1. P42/nmc tetragonal Hf0.75Zr0.25O2, Y on 12.5% of cation sites, compensating O vacancies on 3.12% of O sites, no applied stress, one SQS realization with cell contents Hf21Zr7Y4O62: r²SCAN+rVV10 ⟨Z*⟩ of Y 3.97 e, ⟨Z*⟩ of Hf 5.23 e, ⟨Z*⟩ of Zr 5.33 e, ⟨Z*⟩ of O -2.63 e